compound & functional & magnetization M [μ_B/atom] \\
\hline
aurihydrargyrumite (Au6Hg5) & DFT-r2SCAN & 0.0 \\